DFT results

Compound; Symmetry; Theory; Result
SrTiSn3; P63/mmc; r²SCAN; "quadrupole coupling size (Ti) 16.1 MHz; highest NQR line (Ti) 3.45 MHz; field gradient Vzz (Sn) 6.72 ×10²¹ V/m²; field gradient's asymmetry (Sn) 0.85"
Y3Zn2Ga; P4/mmm; r²SCAN; "quadrupole coupling size (Ga) 12.4 MHz; highest NQR line (Ga) 6.21 MHz"
cubic Li2NiGe3O8; P4332; r2SCAN+U; "quadrupole coupling size (Ni) 2.36 MHz; highest NQR line (Ni) 1.18 MHz; field gradient Vzz (Ge) -2.92 ×10²¹ V/m²; field gradient's asymmetry (Ge) 0.87; quadrupole coupling size (Ge) 13.8 MHz; highest NQR line (Ge) 2.16 MHz"
trigonal CsKPH; P3m1; r2SCAN+rVV10; "quadrupole coupling size (K) 6.57 MHz; highest NQR line (K) 3.29 MHz; field gradient Vzz (P) 9.28 ×10²¹ V/m²; field gradient's asymmetry (P) 0.00; field gradient Vzz (H) 1.70 ×10²¹ V/m²; field gradient's asymmetry (H) 0.00"
tetragonal V2MoRh; P4/mmm; r²SCAN; "quadrupole coupling size (Mo) 4.22 MHz; highest NQR line (Mo) 1.27 MHz; field gradient Vzz (Rh) 8.30 ×10²¹ V/m²; field gradient's asymmetry (Rh) 0.00"
hexagonal CaNi3AlB; P6/mmm; r²SCAN; "quadrupole coupling size (Al) 9.09 MHz; highest NQR line (Al) 2.73 MHz; field gradient Vzz (B) -0.07 ×10²¹ V/m²; field gradient's asymmetry (B) 0.00; quadrupole coupling size (B) 0.069 MHz; highest NQR line (B) 0.034 MHz"
orthorhombic SrCa2Se3; Immm; r2SCAN+rVV10; "quadrupole coupling size (Ca) 0.486 MHz; highest NQR line (Ca) 0.102 MHz"
orthorhombic GeS2F12; Pnnm; r2SCAN+rVV10; "quadrupole coupling size (S) 36.7 MHz; highest NQR line (S) 18.4 MHz"
tetragonal ordered Cs0.5Rb0.5EuSb; P4mm; r2SCAN+rVV10; "quadrupole coupling size (Rb) 1.90 MHz; highest NQR line (Rb) 0.948 MHz; field gradient Vzz (Eu) 5.58 ×10²¹ V/m²; field gradient's asymmetry (Eu) 0.07; quadrupole coupling size (Eu) 122 MHz; highest NQR line (Eu) 36.5 MHz"
rhombohedral Mn3VSe8; R-3m; r2SCAN+rVV10; "quadrupole coupling size (V) 3.05 MHz; highest NQR line (V) 0.654 MHz"
monoclinic Sr2ZnGa; P21/m; r²SCAN; "quadrupole coupling size (Ga) 16.7 MHz; highest NQR line (Ga) 9.60 MHz"
Mn2MoGa; P4/mmm; r²SCAN; "quadrupole coupling size (Mo) 3.03 MHz; highest NQR line (Mo) 0.910 MHz; field gradient Vzz (Ga) -6.76 ×10²¹ V/m²; field gradient's asymmetry (Ga) 0.00; quadrupole coupling size (Ga) 27.9 MHz; highest NQR line (Ga) 14.0 MHz"
CaIrGe2; Cmcm; r²SCAN; "quadrupole coupling size (Ge) 45.4 MHz; highest NQR line (Ge) 7.44 MHz"
CaPdSb; Pnma; r²SCAN; "quadrupole coupling size (Pd) 66.5 MHz; highest NQR line (Pd) 19.9 MHz; field gradient Vzz (Sb) 11.2 ×10²¹ V/m²; field gradient's asymmetry (Sb) 0.15; quadrupole coupling size (Sb) 147 MHz; highest NQR line (Sb) 43.9 MHz"
rhombohedral Ba2Pd6SiB; R-3m; r²SCAN; "quadrupole coupling size (B) 0.328 MHz; highest NQR line (B) 0.164 MHz"
BaAuInSn2; I4mm; r²SCAN; "quadrupole coupling size (In) 167 MHz; highest NQR line (In) 27.8 MHz; field gradient Vzz (Sn) -14.9 ×10²¹ V/m²; field gradient's asymmetry (Sn) 0.33"
tetragonal Mg2Ru5AlB2; P4/mbm; r²SCAN; "quadrupole coupling size (Al) 0.869 MHz; highest NQR line (Al) 0.261 MHz; field gradient Vzz (B) 0.29 ×10²¹ V/m²; field gradient's asymmetry (B) 0.79; quadrupole coupling size (B) 0.288 MHz; highest NQR line (B) 0.158 MHz"
rhombohedral Ca2Pd3Al; R-3m; r²SCAN; "quadrupole coupling size (Pd) 180 MHz; highest NQR line (Pd) 49.6 MHz; field gradient Vzz (Al) -2.21 ×10²¹ V/m²; field gradient's asymmetry (Al) 0.00; quadrupole coupling size (Al) 7.83 MHz; highest NQR line (Al) 2.35 MHz"
tetragonal LaTiPO; P4/nmm; r²SCAN; "quadrupole coupling size (Ti) 35.3 MHz; highest NQR line (Ti) 7.57 MHz; field gradient Vzz (P) 1.02 ×10²¹ V/m²; field gradient's asymmetry (P) 0.00; field gradient Vzz (O) 0.80 ×10²¹ V/m²; field gradient's asymmetry (O) 0.00"
rhombohedral Cs2CeGe2O6; R-3m; r2SCAN+U; "quadrupole coupling size (O) 5.25 MHz; highest NQR line (O) 1.57 MHz"
trigonal Ba3Ga2Ge4O14; P321; r²SCAN; "quadrupole coupling size (Ga) 29.6 MHz; highest NQR line (Ga) 14.8 MHz"
Li2FeV(PO4)2(OH)2; P-1; r2SCAN+U; "quadrupole coupling size (H) 0.246 MHz; highest NQR line (H) 0.188 MHz; field gradient Vzz (P) -0.92 ×10²¹ V/m²; field gradient's asymmetry (P) 0.24"
trigonal TlCaBiCl6; P-31c; r2SCAN+rVV10; "quadrupole coupling size (Cl) 16.3 MHz; highest NQR line (Cl) 8.56 MHz"
hexagonal Y3IrAgAuIn3; P-6; r²SCAN; "quadrupole coupling size (In) 185 MHz; highest NQR line (In) 30.5 MHz"